{"formula": "Ta2WFe", "sg": "P4/mmm", "case": "spins alternating (110) planes", "xc": "GGA-PBEsol", "volume [Å³/atom]": 15.2}
{"formula": "Ta2FeCo2", "sg": "Immm", "xc": "GGA-PBEsol", "volume [Å³/atom]": 13.3}